Simulation summary

## wurtzite ZnO(0001) hydroxylated with 5.6 bridging OH per nm², after substitution of 3.7 OH per nm² by Cl, reaction OH(surface) + HCl(g) → Cl(surface) + H2O(g), 1.08 nm² cell
RPBE//r²SCAN+rVV10 results
remark: not checked against measurements; the polar slab has an unscreened field
mean energy of reaction for building up this coverage from zero: -0.99 eV
coverage-averaged reaction energy, 1.9 nm⁻² → this coverage: -0.91 eV

## bixbyite In<sub>2</sub>O<sub>3</sub>(111) with 3.4 bridging OH nm⁻², after Br substitution of 2.3 OH nm⁻², reaction OH(surface) + 1/2 Br2(g) → Br(surface) + 1/2 O2(g) + 1/2 H2(g), 1.78 nm² cell
rev-vdW-DF2//r²SCAN+rVV10 results
remark: not checked against measurements
mean energy of reaction for building up this coverage from zero: 0.98 eV

## 4H-SiC(0001), with one H on each top Si atom, after adsorbing 3.1 HCl per nm², reaction HCl(g) → HCl(surface, split or whole), 0.98 nm² cell
HSE06//r²SCAN+rVV10 results
remark: r2SCAN+rVV10 missed its lab check on metals; a rebuilt layer, which a real surface needn't reach; on the hexagonally stacked one of this polytype's two terraces
mean energy of reaction for building up this coverage from zero: -0.30 eV
coverage-averaged reaction energy, 2.0 nm⁻² → this coverage: -0.19 eV

## Ir(111) slab, initially bare, with Cl surface coverage of 11.8 atoms per square nanometre, reaction HCl(g) → Cl(surface) + 1/2 H2(g), 0.76 nm² cell
r²SCAN+rVV10 results
remark: this method missed its lab check; a rebuilt layer, which a real surface needn't reach
mean energy of reaction for building up this coverage from zero: -0.54 eV

## β-phase Si<sub>3</sub>N<sub>4</sub>(0001) with 6.0 nm⁻² OH and 6.0 nm⁻² NH, with 0.7 nm⁻² OH exchanged for Cl, reaction OH(surface) + HCl(g) → Cl(surface) + H2O(g), 1.50 nm² cell
HSE06//r²SCAN+rVV10 results
remark: not checked against measurements; the starting surface has a lower form
mean energy of reaction for building up this coverage from zero: 0.32 eV

## initially clean Si(111)-(2×2) adatom–rest-atom surface after adsorption of 11.7 H atoms per nm², reaction H(g) → H(surface), 1.53 nm² cell
rev-vdW-DF2//r²SCAN+rVV10 results
remark: r2SCAN+rVV10 missed its lab check on metals; a rebuilt layer, which a real surface needn't reach
mean energy of reaction for building up this coverage from zero: -3.07 eV

## initially bare Si0.5Ge0.5(100), with buckled dimers (p(2×2)), after adsorbing 3.3 F per nm², reaction 1/2 F2(g) → F(surface), 1.23 nm² cell
RPBE//r²SCAN+rVV10 results
remark: r2SCAN+rVV10 missed its lab check on metals; one random arrangement of the alloy
mean energy of reaction for building up this coverage from zero: -4.17 eV
coverage-averaged reaction energy, 1.6 nm⁻² → this coverage: -4.23 eV

## monolayer MoS<sub>2</sub> with 11.5 O per nm² adsorbed, reaction O(g) → O(surface), 1.40 nm² cell
r²SCAN+rVV10 results
remark: not checked against measurements; a rebuilt layer, which a real surface needn't reach
mean energy of reaction for building up this coverage from zero: -4.06 eV

## surface formed by adsorbing 10.6 Br per nm² on clean NiSi(010) (Miller indices in the Pnma cell whose shortest axis is b), reaction 1/2 Br2(g) → Br(surface), 1.13 nm² cell
RPBE//r²SCAN+rVV10 results
remark: not checked against measurements; a rebuilt layer, which a real surface needn't reach; the starting surface has a lower form
mean energy of reaction for building up this coverage from zero: -1.07 eV
coverage-averaged reaction energy, 7.1 nm⁻² → this coverage: -0.87 eV

## Cu(100) slab, initially bare, with Cl surface coverage of 11.8 atoms per square nanometre, reaction 1/2 Cl2(g) → Cl(surface), 1.01 nm² cell
r²SCAN+rVV10 results
remark: this method missed its lab check; a rebuilt layer, which a real surface needn't reach
mean energy of reaction for building up this coverage from zero: -1.86 eV
coverage-averaged reaction energy, 7.9 nm⁻² → this coverage: -0.74 eV

## Mo(110) slab, initially bare, with S surface coverage of 14.3 atoms per square nanometre, reaction H2S(g) → S(surface) + H2(g), 0.84 nm² cell
RPBE//r²SCAN+rVV10 results
remark: r2SCAN+rVV10 missed its lab check; a rebuilt layer, which a real surface needn't reach
mean energy of reaction for building up this coverage from zero: -1.28 eV

## OH-terminated a-InGaZnO<sub>4</sub> (rearranged) after substitution of Cl for 6.9 OH per nm², reaction OH(surface) + HCl(g) → Cl(surface) + H2O(g), 1.16 nm² cell
r²SCAN+rVV10 results
remark: not checked against measurements; a rebuilt layer, which a real surface needn't reach; one patch of a glass that a learned potential made
mean energy of reaction for building up this coverage from zero: -0.40 eV
coverage-averaged reaction energy, 5.2 nm⁻² → this coverage: -0.02 eV

## Al(110) slab, initially bare, with I surface coverage of 4.4 atoms per square nanometre, reaction I(g) → I(surface), 0.90 nm² cell
r²SCAN+rVV10 results
remark: this method missed its lab check
mean energy of reaction for building up this coverage from zero: -2.80 eV

## initially bare anatase TiO2(101), after replacing 5.2 O per nm² by S, reaction O(surface) + H2S(g) → S(surface) + H2O(g), 1.16 nm² cell
r²SCAN+rVV10 results
remark: not checked against measurements
mean energy of reaction for building up this coverage from zero: 0.23 eV
coverage-averaged reaction energy, 3.4 nm⁻² → this coverage: 0.25 eV

## hydroxylated monoclinic-phase HfO<sub>2</sub>(-111) with 2.3 terminal OH/nm² and 2.3 bridging OH/nm², after adsorbing 3.1 HF/nm², reaction HF(g) → HF(surface, split or whole), 1.31 nm² cell
(RPA+rSE)@PBEsol//r²SCAN+rVV10 results
remark: not checked against measurements; rSE may overbind here
mean energy of reaction for building up this coverage from zero: -1.81 eV

## initially bare α-Al2O3(0001), after adsorbing 15.3 HF per nm², reaction HF(g) → HF(surface, split or whole), 1.37 nm² cell
HSE06//r²SCAN+rVV10 results
remark: not checked against measurements; a rebuilt layer, which a real surface needn't reach
mean energy of reaction for building up this coverage from zero: -1.42 eV
coverage-averaged reaction energy, 10.2 nm⁻² → this coverage: -0.91 eV

## AlN(10-10), with one OH on each top Al and one H on each top N, after replacing 4.3 OH per nm² by Cl, reaction OH(surface) + 1/2 Cl2(g) → Cl(surface) + 1/2 O2(g) + 1/2 H2(g), 0.93 nm² cell
RPBE//r²SCAN+rVV10 results
remark: not checked against measurements; the starting surface has a lower form
mean energy of reaction for building up this coverage from zero: 1.42 eV

## HF-modified α-MoO<sub>3</sub>(010) (3.1 molecules/nm² adsorbed on the bare surface), reaction HF(g) → HF(surface, split or whole), 1.29 nm² cell
(RPA+rSE)@PBEsol//r²SCAN+rVV10 results
remark: not checked against measurements; rSE may overbind here; the slab may be too thin
mean energy of reaction for building up this coverage from zero: -0.41 eV

## rearranged form of bare C54-TiSi2(001), after adsorbing 15.3 Cl per nm², reaction HCl(g) → Cl(surface) + 1/2 H2(g), 1.57 nm² cell
RPBE//r²SCAN+rVV10 results
remark: not checked against measurements; a rebuilt layer, which a real surface needn't reach
mean energy of reaction for building up this coverage from zero: -0.70 eV

## bare NiAl(110) following oxygen adsorption, 17.3 × 10¹⁴ cm⁻² O added, reaction 1/2 O2(g) → O(surface), 0.92 nm² cell
r²SCAN+rVV10 results
remark: this method missed its lab check; a rebuilt layer, which a real surface needn't reach; r2SCAN+rVV10's magnetism here may be an artefact
mean energy of reaction for building up this coverage from zero: -4.17 eV
coverage-averaged reaction energy, 13.0 nm⁻² → this coverage: -4.59 eV

## hydroxylated monoclinic ZrO<sub>2</sub>(-111) with a bridging OH coverage of 4.5 per nm², in which 3.0 OH per nm² have been replaced by Cl, reaction OH(surface) + HCl(g) → Cl(surface) + H2O(g), 1.33 nm² cell
r²SCAN+rVV10 results
remark: not checked against measurements
mean energy of reaction for building up this coverage from zero: -0.49 eV
coverage-averaged reaction energy, 1.5 nm⁻² → this coverage: -0.35 eV

## bare buckled-dimer Ge(100), p(2×2) cell, following chlorine adsorption to 3.1 × 10¹⁴ cm⁻², reaction Cl(g) → Cl(surface), 1.28 nm² cell
RPBE//r²SCAN+rVV10 results
remark: r2SCAN+rVV10 missed its lab check on metals
mean energy of reaction for building up this coverage from zero: -3.09 eV

## bare RuAl(110) following oxygen adsorption, 1.0 × 10¹⁴ cm⁻² O added, reaction O(g) → O(surface), 1.00 nm² cell
r²SCAN+rVV10 results
remark: this method missed its lab check; r2SCAN+rVV10's magnetism here may be an artefact
mean energy of reaction for building up this coverage from zero: -6.10 eV

## Ag(111) slab, initially bare, with I surface coverage of 4.6 atoms per square nanometre, reaction 1/2 I2(g) → I(surface), 0.86 nm² cell
RPBE//r²SCAN+rVV10 results
remark: r2SCAN+rVV10 missed its lab check
mean energy of reaction for building up this coverage from zero: -0.99 eV
coverage-averaged reaction energy, 3.5 nm⁻² → this coverage: -0.91 eV

## W(110) slab, initially bare, with Cl surface coverage of 4.7 atoms per square nanometre, reaction HCl(g) → Cl(surface) + 1/2 H2(g), 0.85 nm² cell
rev-vdW-DF2//r²SCAN+rVV10 results
remark: r2SCAN+rVV10 missed its lab check
mean energy of reaction for building up this coverage from zero: -1.96 eV

## α-quartz SiO2(0001) with 9.7 geminal silanols per nm², after replacing 0.7 OH per nm² by F, reaction OH(surface) + 1/2 F2(g) → F(surface) + 1/2 O2(g) + 1/2 H2(g), 1.44 nm² cell
rev-vdW-DF2//r²SCAN+rVV10 results
remark: not checked against measurements
mean energy of reaction for building up this coverage from zero: -0.35 eV

## initially bare Pt(111), after adsorbing 7.5 I per nm², reaction I(g) → I(surface), 0.80 nm² cell
r²SCAN+rVV10 results
remark: this method missed its lab check; a rebuilt layer, which a real surface needn't reach; r2SCAN+rVV10's magnetism here may be an artefact
mean energy of reaction for building up this coverage from zero: -2.48 eV